Simulation summary

Cu8TiSi3S12 (P1) by B3LYP -> formation energy from the elements -0.68 eV atom⁻¹
BaSc2F8 (C2/m) by HSE -> theoretical bandgap 8.04 eV
CeNiPb (Pnma) by r²SCAN -> crystal density 9.90 g/cc, energy relative to competing phases 56 meV/atom, cohesive energy of the solid 4.27 eV atom⁻¹, density of states at the Fermi energy 0.97 per eV per atom
Hf5NbN6 (C2/m) by r²SCAN -> crystal density 12.89 g/cc, energy relative to competing phases 43 meV/atom, cohesive energy of the solid 7.36 eV atom⁻¹, density of states at the Fermi energy 0.26 per eV per atom
Mg8Hg8Zn16Se31S (Cm) by HSEsol -> total magnetic moment per atom 0.00 μB/atom
YAl16Sb15O48 (R3) by HSE -> theoretical bandgap 3.84 eV
Fe5Ir (Cmmm) by r²SCAN -> surface energy of the most stable facet and termination 2.46 J/m2, work function of the most stable termination of the lowest-energy surface 4.92 eV
CaScSb (I4/mmm), (001) surface by r²SCAN (remark: on (001), next to Ca) -> adsorption energy ΔE_ads of H2O dissociated into neighboring fragments, calculated with r2SCAN -1.46 eV